Calculated properties

Task: estimate the DFT-LDA result for ordered Mg0.25Cd0.75O [P-43m] (+1.5% uniaxial strain parallel to [110]).
Answer: lowest optical phonon frequency at Γ (imaginary shown as negative) 76.68 1/cm

Q: What does PET-OMAD-S+D3(BJ) (machine-learned potential) give for ordered WS0.75Se1.25 [P3m1] (-1.2% biaxial strain parallel to (0001))?
A: The lowest optical phonon frequency at Γ (imaginary shown as negative) is 21.76 1/cm.

Q: What does rVV10 give for HfZrPtSe6 [P3m1]?
A: The lowest optical phonon frequency at Γ (imaginary shown as negative) is 20.43 1/cm.

Q: What does rigid-ion Morse (force field) give for magnesium monoxide [P3m1]?
A: The lowest optical phonon frequency at Γ (imaginary shown as negative) is 77.45 1/cm.